Crystal & System & Method & Remark & In 3d chemical shift in binding energy, referenced to the average of all In sites in the defect-free film [eV] \\
\hline
am-InGaZnO4 & In atom (neighbours O at 2.02, 2.05, 2.06, 2.08 and 2.63 Å; nearest metal Ga at 3.14 Å), defect-free, melt-quenched sample 7 & r²SCAN ΔSCF & not checked against measurements; a learned potential made the glass & -0.25 \\